Simulation summary

[DFT-r2SCAN] am-InGaZnO₄, O atom (bonded to 1 In, 1 Ga and 2 Zn; 3.91 Å from the defect) at interstitial H (charge -1; as a hydroxyl; nearest metals Ga at 2.4 Å, Ga at 2.5 Å, Ga at 2.7 Å, In at 2.8 Å and Ga at 2.9 Å) (remark: not checked against measurements; a learned potential made the glass; it may ionize in a larger cell; metals trap two of the electrons, and in HSE06 such forms are almost never as stable as charge +1; without the cell's charged background, about 0.2 eV higher per unit of positive charge; with the core hole its sign may differ): initial-state O 1s binding-energy shift (relative to its element's mean in the defect-free film) = 0.20 eV, initial-state O 1s binding-energy shift (relative to the same atom without the defect) = 0.08 eV